crystal & symmetry & system & expt. & theory & remark & result \\
\hline
Sr2V3O8 & C2/m, no. 12 & - & - & Meep, on r2SCAN+U with the gap of HSE06 & - & wire-grid PER at 365 nm 3.4 dB; transmittance of the wire-grid polariser at a wavelength of 365 nm 86 % \\
LiScO2 & I41/amd & wavelength: 589 & - & HSE06 & - & n(589 nm, HSE06) 1.90; HSE06 birefringence at 589 nm 0.011 \\
Hf4CN(01-12) & P-3m1, no. 164 & - & - & r2SCAN & - & work function 3.71 eV \\
Sc2N & R-3m, no. 166 & - & - & PBEsol & - & density 3.70 g/cm3; ΔE vs. competing phases 20 meV/atom; N(E_F) 0.69 per eV per atom \\
Th6PtC4 & C2/m, no. 12 & - & - & r2SCAN+rVV10 & - & shear modulus μ 51 GPa; Young's modulus of elasticity 132 GPa \\
Ca4SmO(BO3)3 & Cm, no. 8 & - & - & r2SCAN & - & incompressibility 107 GPa \\
MgCd2O3 & Cmcm, no. 63 & - & - & HSE06 & - & E_form -1.56 eV per atom \\
Nb2Mn3Al & P63/mmc & - & - & r2SCAN+rVV10 & - & volume per atom 14.6 Å³/atom \\
HgCdSeS & I2_12_12_1, no. 24 & - & - & G0W0 from r2SCAN (with r2SCAN's spin-orbit coupling added) & - & minimum vertical band gap from one-shot GW with spin-orbit coupling 0.76 eV; calculated energy difference between the lowest direct and fundamental quasiparticle gaps (G₀W₀ including spin–orbit coupling) 0.00 eV \\
ScZr2Ni & Cmcm & - & - & r2SCAN & - & density 5.97 g/cm3; ΔE vs. competing phases 53 meV/atom; atomization energy per atom 5.22 eV per atom; N(E_F) 0.93 per eV per atom \\
ordered Mg0.75Cd0.25O & Cm, no. 8 & temperature: 300, mass of: Cd, mass: 65.4 & - & Boltzmann equation in r2SCAN, with Cd's mass set to 65.4 & - & directionally averaged κ_L at 300 K from the r2SCAN phonon BTE with one element's mass altered 23.72 W/m-K; maximum directional κ_L at 300 K from the r2SCAN phonon Boltzmann transport equation with one element's mass modified 29.98 W/m-K; minimum over directions of the lattice thermal conductivity κ_l at 300 K from r2SCAN Boltzmann transport with mass substitution on one element 19.91 W/m-K; κ_lat anisotropy ratio (max/min) at 300 K from the r2SCAN phonon BTE with mass substitution on a single element 1.51; direction-averaged κ_L at 300 K without isotope scattering (r2SCAN phonon BTE, modified atomic mass for one element) 24.89 W/m-K; r²SCAN BTE mode-averaged phonon linewidth normalized by frequency at 300 K with mass substitution on one element 0.70 % \\
zabuyelite (Li2CO3) & - & - & thermal conductivity = 1.463 W/(m K) (solid) & r2SCAN & - & κ_L along a at 300 K (BTE, r2SCAN) 8.75 W/m-K; b-axis lattice thermal conductivity at 300 K from the Boltzmann transport equation with r2SCAN 6.89 W/m-K; phonon thermal conductivity along the c axis at 300 K from r2SCAN Boltzmann transport calculations 4.33 W/m-K; phonon mean free path at 50% cumulative lattice thermal conductivity at 300 K (BTE, r2SCAN) 32.0 nm; mean κ_lat at 300 K with no phonon–isotope scattering (r2SCAN phonon BTE) 6.91 W/m-K; Γ_4ph/Γ_total of heat-carrying phonons at 300 K (r2SCAN, BTE) 34.4 % \\
kesterite Cu2ZnGeS4(112) & I-4, no. 82 & - & - & r2SCAN & may be polar & surface energy per unit area 0.61 J/m2 \\
Fe5B2 & Cmmm & - & - & PBEsol & - & average transport spin polarization P (phonon scattering only) 52 %; maximum current spin polarization in any direction (electron–phonon scattering only) 62 %; magnitude of the mean spin polarization P of the phonon-limited conductivity 52 %; intrinsic (phonon-limited) resistivity along the easy transport direction at 300 K 14.91 micro-ohm cm \\
Ba2CdTe3 & Pnma, no. 62 & - & - & r2SCAN+rVV10, quasi-harmonic to first order & - & linear thermal expansivity α averaged from 300 K to 1000 K using the r2SCAN meta-GGA 16.4 10⁻⁶/K; thermal pressure coefficient αK_T at 300 K calculated with r²SCAN 1.57 MPa/K; average Grüneisen parameter at 300 K (r2SCAN) 1.45; r²SCAN orientation-averaged coefficient of linear thermal expansion at 300 K 16.2 10⁻⁶/K \\
InSbS3 & Pnma & - & - & AMSET without the carriers' screening of phonons (r2SCAN's bands fitted to HSE06's, with spin-orbit coupling) & - & fraction of hole scattering due to polar phonons in the pure crystal at 900 K 93 %; AMSET peak σS² along the most favorable axis divided by σS² along the least favorable axis at equal p-type doping and 900 K 2.9; maximum p-type power factor along the best axis at 900 K from AMSET 9.9 μW/(cm K²); AMSET-predicted p-type electrical conductivity at a carrier density of 10¹⁹ cm⁻³ and T = 900 K 2 S/cm; hole mobility at p = 10¹⁹ cm⁻³ and 900 K (AMSET) 1 cm² V⁻¹ s⁻¹ \\